Relaxed structures from a DFT study of Si on Nb's site at the 1/2⟨111⟩ 71° mixed dislocation in Nb (Im-3m)

They can include metastable forms and reference structures, such as a clean host or a free molecule. Learned potentials proposed many of the starting structures, and made any amorphous part.

The defect in the dipole's cell (Nb413Si), relaxed in PBEsol with the first 231 atoms held:
414
Lattice="30.7444 0 -0.4724 1.2565 27.8429 0.4441 0 0 8.5031" pbc="T T T"
Nb 22.261 0.869 -0.158
Nb 30.172 14.878 -0.201
Nb 30.589 0.987 -0.059
Nb 26.394 3.085 -0.128
Nb 18.149 3.307 -0.14
Nb 22.319 5.407 -0.131
Nb 30.457 5.461 -0.126
Nb 26.357 7.661 -0.135
Nb 18.396 7.866 -0.108
Nb 22.403 10.064 -0.128
Nb 30.254 10.107 -0.138
Nb 26.313 12.347 -0.138
Nb 18.601 12.674 -0.056
Nb 22.437 14.836 -0.087
Nb 10.872 8.431 0.123
Nb 23.456 24.223 0.204
Nb 19.292 26.697 0.184
Nb 3.557 7.941 0.307
Nb 3.998 3.44 0.402
Nb 8.165 5.905 0.442
Nb 27.678 26.411 0.353
Nb 27.799 21.94 0.467
Nb 16.674 1.158 0.729
Nb 12.51 3.631 0.707
Nb 28.869 17.155 0.727
Nb 25.028 0.812 0.815
Nb 20.915 3.177 0.809
Nb 29.146 3.159 0.826
Nb 25.023 5.361 0.81
Nb 16.885 5.607 0.83
Nb 29.027 7.71 0.813
Nb 21.031 7.76 0.818
Nb 25.02 9.994 0.808
Nb 28.905 12.417 0.795
Nb 21.147 12.513 0.847
Nb 25.007 14.714 0.813
Nb 25.105 19.421 0.789
Nb 17.26 10.335 0.872
Nb 21.224 17.34 0.932
Nb 13.279 8.176 0.956
Nb 21.863 22.118 1.044
Nb 6.088 8.137 1.176
Nb 22.105 26.534 1.169
Nb 2.453 5.571 1.292
Nb 2.082 10.26 1.252
Nb 26.288 24.153 1.263
Nb 6.842 3.615 1.421
Nb 30.477 26.536 1.359
Nb 19.48 0.996 1.702
Nb 15.344 3.463 1.724
Nb 11.181 5.919 1.677
Nb 27.601 14.728 1.735
Nb 27.798 0.863 1.791
Nb 23.657 3.092 1.754
Nb 27.733 5.382 1.756
Nb 19.61 5.498 1.765
Nb 23.688 7.681 1.753
Nb 15.797 7.991 1.822
Nb 27.645 10.01 1.756
Nb 19.812 10.186 1.781
Nb 23.72 12.387 1.764
Nb 23.726 17.131 1.813
Nb 27.474 19.428 1.751
Nb 19.9 15.005 1.861
Nb 8.502 8.416 1.996
Nb 20.622 24.391 2.023
Nb 24.782 21.933 2.066
Nb 0.938 7.81 2.226
Nb 0.727 12.575 2.179
Nb 24.898 26.41 2.17
Nb 1.182 3.284 2.259
Nb 5.244 5.707 2.257
Nb 29.123 24.231 2.323
Nb 9.678 3.696 2.482
Nb 30.171 14.878 2.633
Nb 22.261 0.869 2.677
Nb 26.394 3.085 2.706
Nb 18.149 3.307 2.694
Nb 22.319 5.407 2.704
Nb 30.457 5.461 2.708
Nb 14.103 5.736 2.703
Nb 26.357 7.661 2.7
Nb 18.396 7.866 2.727
Nb 22.403 10.064 2.706
Nb 30.254 10.107 2.697
Nb 26.313 12.347 2.697
Nb 22.437 14.836 2.748
Nb 26.298 17.023 2.688
Nb 30.589 0.987 2.775
Nb 18.601 12.674 2.778
Nb 22.696 19.679 2.793
Nb 10.872 8.432 2.958
Nb 23.456 24.222 3.039
Nb 19.292 26.697 3.019
Nb 3.557 7.941 3.141
Nb 3.998 3.44 3.236
Nb 27.678 26.411 3.187
Nb 8.165 5.905 3.276
Nb 27.799 21.941 3.302
Nb 12.509 3.631 3.541
Nb 25.028 0.812 3.649
Nb 16.674 1.158 3.563
Nb 20.915 3.177 3.643
Nb 25.023 5.361 3.644
Nb 29.027 7.71 3.647
Nb 25.02 9.994 3.643
Nb 28.905 12.417 3.629
Nb 25.007 14.714 3.648
Nb 28.869 17.155 3.561
Nb 25.105 19.421 3.623
Nb 29.146 3.159 3.66
Nb 16.885 5.607 3.665
Nb 21.031 7.76 3.652
Nb 17.26 10.335 3.706
Nb 21.147 12.513 3.681
Nb 13.28 8.177 3.79
Nb 21.224 17.34 3.766
Nb 21.863 22.118 3.878
Nb 6.088 8.137 4.011
Nb 22.105 26.534 4.003
Nb 2.453 5.571 4.126
Nb 2.081 10.26 4.086
Nb 26.288 24.153 4.098
Nb 30.477 26.536 4.193
Nb 6.842 3.615 4.256
Nb 19.48 0.996 4.537
Nb 11.181 5.919 4.512
Nb 27.798 0.863 4.625
Nb 23.656 3.092 4.588
Nb 15.344 3.463 4.558
Nb 27.733 5.382 4.591
Nb 19.61 5.498 4.599
Nb 23.688 7.681 4.587
Nb 27.644 10.01 4.591
Nb 19.812 10.186 4.616
Nb 23.72 12.387 4.599
Nb 27.601 14.728 4.57
Nb 23.726 17.131 4.647
Nb 27.474 19.429 4.585
Nb 15.797 7.991 4.657
Nb 19.9 15.005 4.695
Nb 8.502 8.416 4.83
Nb 24.783 21.933 4.901
Nb 20.622 24.391 4.857
Nb 0.727 12.575 5.013
Nb 24.898 26.41 5.004
Nb 1.182 3.284 5.094
Nb 5.244 5.707 5.091
Nb 0.938 7.81 5.06
Nb 29.124 24.231 5.158
Nb 9.678 3.696 5.316
Nb 22.261 0.869 5.511
Nb 26.393 3.085 5.54
Nb 18.149 3.307 5.528
Nb 22.319 5.407 5.538
Nb 30.457 5.461 5.543
Nb 14.103 5.736 5.537
Nb 26.357 7.661 5.534
Nb 22.403 10.064 5.54
Nb 30.254 10.107 5.531
Nb 26.313 12.347 5.531
Nb 30.171 14.878 5.467
Nb 26.298 17.023 5.523
Nb 30.589 0.987 5.609
Nb 18.396 7.866 5.561
Nb 18.601 12.674 5.613
Nb 22.437 14.836 5.582
Nb 22.696 19.679 5.628
Nb 10.872 8.432 5.792
Nb 23.456 24.222 5.873
Nb 19.292 26.697 5.853
Nb 3.557 7.941 5.976
Nb 27.678 26.411 6.021
Nb 3.998 3.44 6.071
Nb 8.165 5.905 6.11
Nb 27.799 21.941 6.136
Nb 16.674 1.158 6.397
Nb 12.51 3.63 6.376
Nb 28.869 17.155 6.396
Nb 25.028 0.812 6.483
Nb 20.914 3.177 6.478
Nb 29.146 3.159 6.495
Nb 25.023 5.361 6.478
Nb 16.885 5.607 6.499
Nb 29.027 7.71 6.481
Nb 21.031 7.76 6.487
Nb 25.02 9.994 6.477
Nb 17.26 10.335 6.54
Nb 28.905 12.417 6.463
Nb 21.147 12.513 6.516
Nb 25.007 14.714 6.482
Nb 25.105 19.422 6.458
Nb 13.28 8.177 6.625
Nb 21.224 17.34 6.6
Nb 21.863 22.118 6.712
Nb 6.088 8.137 6.845
Nb 22.105 26.534 6.838
Nb 2.082 10.26 6.921
Nb 26.288 24.153 6.932
Nb 2.453 5.571 6.96
Nb 30.477 26.536 7.027
Nb 6.842 3.615 7.09
Nb 11.181 5.919 7.346
Nb 19.48 0.996 7.371
Nb 23.656 3.092 7.422
Nb 15.344 3.463 7.393
Nb 27.733 5.382 7.425
Nb 19.61 5.498 7.433
Nb 23.687 7.681 7.422
Nb 27.644 10.01 7.425
Nb 19.812 10.186 7.45
Nb 23.72 12.387 7.433
Nb 27.601 14.728 7.404
Nb 27.474 19.429 7.42
Nb 27.798 0.863 7.459
Nb 15.797 7.991 7.491
Nb 19.9 15.005 7.529
Nb 23.726 17.131 7.482
Nb 8.502 8.416 7.665
Nb 24.782 21.933 7.735
Nb 20.622 24.391 7.691
Nb 0.727 12.575 7.847
Nb 24.898 26.41 7.838
Nb 1.182 3.284 7.928
Nb 5.244 5.707 7.926
Nb 0.938 7.81 7.894
Nb 29.124 24.231 7.992
Nb 9.678 3.696 8.15
Nb 14.103 5.736 8.371
Nb 26.298 17.023 8.357
Nb 22.696 19.679 8.462
Nb 14.751 10.515 -0.019
Nb 18.713 17.52 0.045
Nb 10.964 13.145 0.097
Nb 14.825 15.347 0.062
Nb 19.078 22.246 0.086
Nb 7.107 10.693 0.189
Nb 3.265 12.772 0.236
Nb 8.291 1.434 0.559
Nb 13.537 13.021 0.994
Nb 17.371 15.181 0.969
Nb 17.568 19.986 1.027
Nb 5.539 22.364 1.048
Nb 1.229 24.403 0.981
Nb 9.575 24.736 1.049
Nb 5.384 26.85 0.978
Nb 9.676 10.831 1.058
Nb 5.806 12.973 1.118
Nb 1.967 15.078 1.15
Nb 9.665 15.53 1.059
Nb 5.732 17.751 1.056
Nb 13.548 17.798 1.05
Nb 1.674 19.904 1.073
Nb 9.611 20.181 1.086
Nb 13.621 22.432 1.053
Nb 17.811 24.546 1.053
Nb 13.701 26.98 1.066
Nb 2.666 1.145 1.397
Nb 30.727 22.14 1.487
Nb 11.067 1.44 1.575
Nb 31.372 17.39 1.602
Nb 12.247 10.725 1.933
Nb 16.074 12.851 1.886
Nb 20.174 19.864 1.927
Nb 8.375 13.131 2.016
Nb 4.507 15.275 2.041
Nb 12.258 15.457 1.972
Nb 16.155 17.671 1.969
Nb 8.345 17.873 2.016
Nb 4.275 20.03 1.981
Nb 12.234 20.165 2.023
Nb 8.265 22.419 2.022
Nb 16.347 22.352 1.985
Nb 4.052 24.553 1.962
Nb 12.318 24.768 1.981
Nb 16.484 26.857 2.043
Nb 8.171 26.973 1.959
Nb 4.603 10.458 2.143
Nb 5.491 1.307 2.389
Nb 13.86 1.318 2.575
Nb 29.886 19.709 2.567
Nb 14.751 10.516 2.814
Nb 2.561 26.694 2.826
Nb 10.966 13.144 2.932
Nb 14.824 15.344 2.898
Nb 18.713 17.519 2.878
Nb 10.946 17.875 2.949
Nb 6.961 20.132 2.942
Nb 14.912 20.092 2.941
Nb 19.08 22.247 2.919
Nb 2.779 22.27 2.925
Nb 10.934 22.472 2.94
Nb 6.838 24.663 2.93
Nb 15.044 24.671 2.935
Nb 10.939 27.031 2.928
Nb 7.107 10.692 3.022
Nb 7.079 15.454 2.963
Nb 3.15 17.587 2.963
Nb 3.265 12.771 3.068
Nb 8.289 1.433 3.394
Nb 13.536 13.022 3.833
Nb 17.371 15.181 3.805
Nb 1.23 24.403 3.817
Nb 5.38 26.856 3.806
Nb 9.676 10.831 3.894
Nb 5.804 12.971 3.949
Nb 9.658 15.516 3.886
Nb 5.723 17.739 3.885
Nb 13.562 17.791 3.874
Nb 1.673 19.905 3.913
Nb 17.574 19.988 3.855
Si 9.615 20.184 3.878
Nb 5.53 22.372 3.871
Nb 13.635 22.434 3.879
Nb 17.812 24.545 3.887
Nb 9.574 24.752 3.875
Nb 13.702 26.982 3.906
Nb 1.967 15.076 3.984
Nb 2.666 1.145 4.233
Nb 30.727 22.139 4.321
Nb 11.067 1.439 4.409
Nb 31.374 17.389 4.436
Nb 16.074 12.852 4.721
Nb 12.246 10.725 4.767
Nb 8.373 13.126 4.848
Nb 12.241 15.488 4.807
Nb 16.158 17.671 4.803
Nb 8.333 17.858 4.815
Nb 20.176 19.863 4.763
Nb 4.316 20.033 4.817
Nb 12.265 20.167 4.821
Nb 16.351 22.351 4.82
Nb 8.249 22.45 4.822
Nb 4.051 24.556 4.797
Nb 12.295 24.731 4.818
Nb 8.168 26.977 4.795
Nb 4.504 15.271 4.876
Nb 16.482 26.855 4.877
Nb 4.602 10.457 4.978
Nb 5.49 1.309 5.224
Nb 13.859 1.318 5.41
Nb 29.887 19.708 5.403
Nb 14.75 10.517 5.649
Nb 14.822 15.347 5.733
Nb 18.715 17.519 5.712
Nb 10.935 17.886 5.749
Nb 6.99 20.129 5.74
Nb 10.918 22.44 5.739
Nb 2.559 26.697 5.659
Nb 10.964 13.147 5.765
Nb 7.062 15.421 5.798
Nb 3.153 17.587 5.798
Nb 14.954 20.088 5.776
Nb 19.08 22.247 5.753
Nb 2.784 22.269 5.759
Nb 6.814 24.696 5.767
Nb 15.042 24.667 5.77
Nb 10.936 27.026 5.764
Nb 7.106 10.691 5.856
Nb 3.264 12.77 5.903
Nb 8.287 1.433 6.228
Nb 17.372 15.183 6.639
Nb 5.381 26.854 6.645
Nb 9.675 10.831 6.73
Nb 13.535 13.024 6.664
Nb 9.653 15.529 6.71
Nb 5.738 17.747 6.709
Nb 13.555 17.801 6.704
Nb 1.677 19.904 6.741
Nb 17.572 19.988 6.694
Nb 9.616 20.175 6.674
Nb 5.541 22.372 6.699
Nb 13.622 22.423 6.703
Nb 1.231 24.404 6.651
Nb 17.813 24.545 6.723
Nb 9.571 24.736 6.702
Nb 13.698 26.975 6.733
Nb 5.804 12.97 6.788
Nb 1.968 15.075 6.82
Nb 2.663 1.147 7.067
Nb 11.067 1.439 7.242
Nb 30.728 22.139 7.154
Nb 31.374 17.39 7.27
Nb 12.247 10.726 7.601
Nb 16.074 12.852 7.553
Nb 12.251 15.472 7.647
Nb 16.156 17.668 7.64
Nb 20.176 19.863 7.597
Nb 4.048 24.554 7.633
Nb 8.172 26.977 7.631
Nb 8.375 13.129 7.684
Nb 4.503 15.275 7.712
Nb 8.335 17.853 7.672
Nb 4.296 20.033 7.657
Nb 12.261 20.164 7.675
Nb 8.25 22.441 7.672
Nb 16.348 22.354 7.657
Nb 12.304 24.75 7.659
Nb 16.481 26.855 7.71
Nb 4.602 10.456 7.813
Nb 5.49 1.308 8.06
Nb 13.862 1.32 8.243
Nb 29.885 19.709 8.237
Nb 2.561 26.695 8.495
Nb 7.07 15.437 8.626
Nb 3.152 17.584 8.629
Nb 10.944 17.871 8.594
Nb 6.965 20.131 8.59
Nb 14.932 20.091 8.602
Nb 2.782 22.273 8.591
Nb 10.933 22.466 8.592
Nb 6.827 24.68 8.592
Nb 15.045 24.668 8.602
Nb 10.934 27.03 8.595
